We ran r2SCAN on Sr₂MnNbO₆ (Fm3̄m) (started as I4/mmm) and found that its density is 5.573 g/cc, its mean distance to the closest neighbouring atom is 2.143 Å, its unit-cell parameter a is 7.934 Å and its minimum pair distance r_min around Nb sites is 1.976 Å.
We ran r2SCAN on MgZnC (F4̄3m) and found that its median of the energy distribution of optical transitions is 4.918 eV.
When MnRh2SeO8 (P2/m) is calculated with PBEsol, the calculated band gap is 0.00 eV.
We ran r2SCAN on NaCl-type KBr (+1.5% uniaxial strain along [111]) and found that its energy difference ΔE with respect to the unstrained lattice is 0.191 meV/atom and its σ_uniaxial (tensile > 0) is 0.222 GPa.